DFT results

Compound & Space group & Case & Theory & Remark & Result \\
\hline
Ta$_{5}$Se$_{8}$ & C2/m & - & HSE12s & - & density of states within about 0.4 eV of the Fermi level 0.374 states/eV per atom \\
AcZnAsO & P4/nmm & (101) surface, 7.6 Å film & DFT (r2SCAN) & - & electron affinity 2.93 eV \\
(100) AlPt$_{2}$ScCa surface & I$\bar{4}$m2 & 10.4 Å slab & hybrid DFT (HSE06) & - & work function 3.44 eV \\
Al$_{3}$CoLa$_{3}$Si$_{2}$ & P$\bar{6}$2m & - & DFT (LDA) & doubtful: it includes the strain energy of another functional's geometry & formation energy -0.55 eV/atom \\
Gd$_{2}$Si$_{2}$O$_{7}$ & P2$_{1}$/c & neutral missing oxygen atom ($\mathrm{v_{O}}$) (site 4 of 4), cell size N$_{atoms}$ = 44 & hybrid DFT (HSE06) & - & theoretical widest gap near the Fermi level 4.101 eV; theoretical gap between filled and empty levels 4.101 eV; net spin moment of the cell 56 μB; largest spin moment on one atom 6.929 μB \\
YAlO3 & Pnma & C substituting for O (5-fold site), 1 in 24 & MACE-MPA-0 (machine-learned potential) & - & substitution energy 8.54 eV \\
NbTa$_{3}$Si$_{3}$ & Cmcm & - & DFT (r2SCAN) & - & density of states within about 0.4 eV of the Fermi level 0.503 states/eV per atom; energy of mixing from Nb4Si3 and Ta4Si3 in the I4/mmm structure 1.733 meV/atom \\
(100) SnPb$_{4}$SSe$_{4}$ surface & I4/m & 4.8 Å slab & EV93 & - & electron affinity 3.56 eV \\
Zn$_{6}$HgTe$_{7}$ & P1 & neutral missing tellurium atom ($\mathrm{v_{Te}}$) (site 2 of 7), pure-element reservoirs, 28-atom supercell & r2SCAN+D3(BJ)-ATM & - & formation energy 3.38 eV \\
Al$_{4}$Ir$_{3}$ & R$\bar{3}$m & neutral aluminum on the iridium site ($\mathrm{Al_{Ir}}$) (11-fold site), aluminum-rich, 28 atoms/cell & PET-OMat-S (machine-learned potential) & - & formation energy -0.82 eV \\
VPd & - & (001) film, about 12 Å thick, with Ni for the outermost Pd & vdW-DF-cx & - & work function 4.57 eV \\
ZrTa3C4 & I4/mmm & neutral C vacancy (next to 4 Ta and 2 Zr), 32-atom cell, from the pure elements & DFT-PBEsol & doubtful & formation energy 0.78 eV \\